Calculated properties

* cubic GaLiPdZr (F$\bar{4}$3m): HSE06 hybrid DFT net magnetic moment 0.00 μB/atom
* tetragonal O$_4$Pb$_3$Tl (P4mm): r2SCAN meta-GGA net magnetic moment 0.00 μB/atom
* monoclinic BHO$_2$ (Cc): PBE0 net magnetic moment 0.00 μB/atom
* tetragonal O$_4$PtSn (I4$_1$md): r2SCAN meta-GGA net magnetic moment 0.00 μB/atom